Compound  Case  Theory  Remark  Diffusion barrier for 10 Å of travel starting at the global-minimum site [eV]
interstitially incorporated Ga in amorphous Y2O3  total charge +3, sample mean over the set of cells  HSE06 on r2SCAN geometries  not checked against measurements; a learned potential made the glass  4.35
an extra Ag atom in organosilicate glass (SiCOH) with one methyl group to three Si  charge 0, mean over cells  PBEsol on r2SCAN geometries  not checked against measurements; the glass is a bond-switching model; a lower path may be missing  0.33
an extra Ag atom in organosilicate glass (SiCOH) with two methyl groups to three Si  charge +1, mean over cells  DD-PBE0 on r2SCAN geometries  not checked against measurements; the glass is a bond-switching model  0.67
extra tungsten atom in organosilicate glass (SiCOH) with one methyl group per three Si  total charge 0, sample mean over the set of cells  HSE06 on r2SCAN geometries  not checked against measurements; the glass is a bond-switching model; an electronic state is unsure; a saddle is unconfirmed; a lower path may be missing  3.71
interstitial La in low-density vitreous SiO2  total charge +1, sample mean over the set of cells  DD-PBE0 on r2SCAN geometries  not checked against measurements; the glass is a bond-switching model; a lower path may be missing; charge or spin leaves the guest in some cells  3.26
extra Ti atom in organosilicate glass (SiCOH), CH2 bridge fraction 25%  total charge 0, sample mean over the set of cells  r2SCAN+rVV10 on r2SCAN geometries  not checked against measurements; the glass is a bond-switching model; charge or spin leaves the guest in some cells; a lower path may be missing  2.52
Zr interstitial in hydrogenated amorphous silicon nitride (a-SiN:H, 20 at.% H)  total charge 0, sample mean over the set of cells  PBEsol on r2SCAN geometries  not checked against measurements; the glass is a bond-switching model; a lower path may be missing; a saddle is unconfirmed; the guest binds to a flaw of the glass in some cells  4.75
an extra La atom in hydrogenated amorphous silicon nitride (SiN:H) with 20% H  charge +1, mean over cells  r2SCAN  not checked against measurements; the glass is a bond-switching model; a lower path may be missing; the guest binds to a flaw of the glass in some cells  4.57
interstitially incorporated Rh in amorphous CaMgSi2O6  total charge 0, sample mean over the set of cells  DD-PBE0 on r2SCAN geometries  not checked against measurements; a learned potential made the glass; a lower path may be missing  1.86
one Ni interstitial in FSG (SiOF) with 7% F  total charge +1, sample mean over the set of cells  PBEsol on r2SCAN geometries  not checked against measurements; the glass is a bond-switching model  0.83
interstitially incorporated Zn in amorphous Ga2O3  total charge +2, sample mean over the set of cells  HSE06 on r2SCAN geometries  not checked against measurements; a learned potential made the glass  2.79
extra Co atom in amorphous SiO2 with one OH group per six Si  total charge +1, sample mean over the set of cells  r2SCAN  not checked against measurements; the glass is a bond-switching model  0.89
interstitially incorporated Rh in amorphous Si2N2O  total charge 0, sample mean over the set of cells  DD-PBE0 on r2SCAN geometries  not checked against measurements; a learned potential made the glass; the guest binds to a flaw of the glass in some cells; a lower path may be missing  2.37
an extra Ti atom in amorphous SiOₓ with x = 1.5  charge 0, mean over cells  r2SCAN  not checked against measurements; the glass is a bond-switching model; charge or spin leaves the guest in some cells; a lower path may be missing  2.25
interstitially incorporated Rh in amorphous Al3O3N  total charge 0, sample mean over the set of cells  HSE06 on r2SCAN geometries  not checked against measurements; a learned potential made the glass  2.00
single Ir interstitial in H-free a-SiOC containing 9% C  total charge +1, sample mean over the set of cells  PBEsol on r2SCAN geometries  not checked against measurements; the glass is a bond-switching model  3.79
interstitial Mo in low-density vitreous SiO2  total charge 0, sample mean over the set of cells  r2SCAN  not checked against measurements; the glass is a bond-switching model; an electronic state is unsure  2.03
interstitially incorporated Co in amorphous La2Hf2O7  total charge 0, sample mean over the set of cells  PBEsol on r2SCAN geometries  not checked against measurements; a learned potential made the glass  1.25
an extra Ir atom in amorphous Al2SiO5  charge +1, mean over cells  r2SCAN  not checked against measurements; a learned potential made the glass; a saddle is unconfirmed  2.53
an extra Co atom in amorphous SiOₓ with x = 1.75  charge +1, mean over cells  r2SCAN+rVV10 on r2SCAN geometries  not checked against measurements; the glass is a bond-switching model  0.82
interstitially incorporated K in amorphous ZnSnO3  total charge +1, sample mean over the set of cells  PBEsol on r2SCAN geometries  not checked against measurements; a learned potential made the glass  2.42
an extra Mo atom in amorphous WO3  charge +6, mean over cells  PBEsol on r2SCAN geometries  not checked against measurements; a learned potential made the glass; a saddle is unconfirmed; a lower path may be missing; the glass settles at the lowest site, which raises the barrier  3.18
an extra K atom in amorphous Sc2O3  charge +1, mean over cells  PBEsol on r2SCAN geometries  not checked against measurements; a learned potential made the glass; a lower path may be missing  3.27
an extra Y atom in amorphous silicon oxycarbide with 9% C and no H  charge +1, mean over cells  r2SCAN+rVV10 on r2SCAN geometries  not checked against measurements; the glass is a bond-switching model; charge or spin leaves the guest in some cells; an electronic state is unsure; a lower path may be missing  3.45